First-principles data

formula	space group	method	remark	highest zone-center phonon frequency [cm⁻¹]
B2 TiRu	-	r2SCAN	without LO-TO splitting	230
trigonal CdGeSe	#156	rev-vdW-DF2	without LO-TO splitting	158